DFT results

gas-phase dissociation AlCpH2⁺ → AlCpH⁺ + H
functional: ωB97M-V//ωB97X-D3(BJ)
remark: not checked against measurements
dissociation energy at 0 K: 0.40 eV